Computed values

Calculations on an O atom (neighbours Ga at 1.87 Å (which has 4 O), Zn at 1.98 Å (4 O), In at 2.14 Å (5 O), Ga at 2.20 Å (5 O); 2.88 Å from the defect) at an O vacancy with one H 2.5 Å away (charge 0; as H on metal; the missing O was bonded to 3 In; the metals nearest to the vacant site are In at 2.1 Å, In at 2.1 Å, In at 2.2 Å, Zn at 2.9 Å and Ga at 3.5 Å) in InGaZnO4 quenched into the amorphous state at 3 K ps⁻¹ with DFT (r2SCAN) (remark: a learned potential made the glass; it may ionize in a larger cell; this form is never the stable one in HSE06) yield a s-channel spin population in the atom's projector augmented-wave sphere of 0.004 electrons and a np↑ − np↓ within the atomic PAW sphere of 0.028 electrons. With optB86b-vdW on r2SCAN geometries, we obtain for yttrium diffusion via vacancies in hexagonal Os in #194 (on the Os sublattice, in a pair with one Os vacancy) (remark: the same calculation in r2SCAN missed its lab check on differences between solutes) an activation energy of diffusion with equilibrium vacancies of 5.38 eV and an activation energy for diffusion with a frozen-in vacancy concentration of 2.08 eV. With r2SCAN with HSE06 band edges + a polaron self-interaction correction, we obtain for Er on Y's site in YAl3N4 in Cm (an ordered alloy) a zero-phonon line for electron capture in charge state +1 of 3.22 eV, a relaxation energy for electron capture in charge state +1 of 0.96 eV, an average phonon energy for electron capture in charge state +1 of 53 meV, a configuration-coordinate crossing-point barrier for electron capture by the +1 charge state of 1.34 eV and a PL FWHM (300 K, electron capture, initial charge +1) of 0.60 eV. Calculations on an O vacancy with added 2 H near the interface of SiO2 on the polar faces of 4H-SiC (2.6 Å into the amorphous SiO2 from interface 1, the Si face, (0001), of 4H-SiC against SiO2) with hybrid DFT (HSE06) (remark: one site in one model; shallow levels aren't counted; includes a wider rearrangement of the stack; its rebonding leaves an atom further out short of a bond) yield a favoured charge state with the Fermi energy at the 4H-SiC VBM of 2 e and an equilibrium charge state at EF = EC in 4H-SiC of 0.00 e. With B3LYP-D4/C-PCM, we obtain for the H3PO4-assisted Si(NH2)3-N(SiH3)2 + H2O reaction (aqueous Si–N cleavage, silicon nitride cluster model) (3 additional explicit water molecules, 1 M etchant, associative mechanism) (remark: this method missed its lab check; probably overstates the barrier, as another protonated group would leave first; another of the molecules may react from a side branch more easily; ωB97M-V's Si-N barriers are far below those from measured etch rates) a G(top) − G(bottom) at 25 °C for the two points that set the ωB97M-V barrier of 52.9 kJ/mol. With r2SCAN on r2SCAN+rVV10 geometries, we obtain for the reaction Si-O + H2 → Si-H + H-O of one molecule with one Si-O bond in densified amorphous SiO2 network (one representative site, d(Si–O) = 1.63 Å, ∠Si–O–Si = 131°, attacked Si bound to 4 O, leaving O to 2 Si) (remark: the same calculation in r2SCAN+rVV10 missed its lab check on reaction energies; the glass is a bond-switching model) a net reaction energy E_rxn (reference: molecule in vacuum and empty glass matrix, negative values favorable) of 1.89 eV. Calculations on wz-GaN alloyed with As at an anion fraction of 2.08% (stress: 0, cell: Ga48N47As, polarization reversal path: lowest found without constraints, formula units switched: 48) with DFT (PBEsol) (remark: not checked against measurements) yield a transition-state energy for polarization switching, relative to the initial polar state of 108.8 meV per formula unit. With binary-encounter-Bethe (BEB) theory on G0W0 levels//ωB97X-D3(BJ), we obtain for gaseous InMe(NEtMe) (name: (ethylmethylamido)(methyl)indium) (remark: not checked against measurements) an electron energy at the ionization cross section maximum of 72 eV.